(001)-oriented S-phase MgCuAl2 surface, 14.2 Å slab
functional: PBEsol
surface energy: 1.5 J/m2

In2Ga2AlP5 in R3m, (11-20) surface, 7.9 Å film
functional: PBEsol
surface energy: 0.7 J/m2

Fe2Ni in Cmme, (110) surface, 5.8 Å film
functional: PET-OMat-S (machine-learned potential)
remark: doubtful: the cell's symmetry or starting geometry may have kept it from a lower structure
surface energy: 2.5 J/m2

(010)-oriented Al6P2As3Sb surface in Cm, 18.2 Å slab
functional: PBEsol
remark: doubtful: it includes the strain energy of another functional's geometry
surface energy: 0.7 J/m2

moganite (SiO2) in C2/c, (001) surface, 10.3 Å slab
functional: TPSS
remark: doubtful: it includes the strain energy of another functional's geometry
surface energy: 2.2 J/m2
experimental value: SiO2 (amorphous): mean surface energy 0.259 J/m² (296 K, surface enthalpy, dried precipitated silica gel, heat of solution calorimetry)

(101)-oriented CoNiSi4 surface in P4/mmm, 6.2 Å slab
functional: PBEsol
surface energy: 1.5 J/m2

(001)-oriented Ir3Pt surface in Pmmn, 10.9 Å slab
functional: PBEsol
surface energy: 3.3 J/m2

(010)-oriented Be3ZnSTeSe2 surface in Cm, 3.8 Å slab
functional: r²SCAN+D4
surface energy: 0.8 J/m2